Calculated properties

GeLiSbTe3 in P3m1; r²SCAN+rVV10; modulus of rigidity (G): 22 GPa; elastic modulus (E): 56 GPa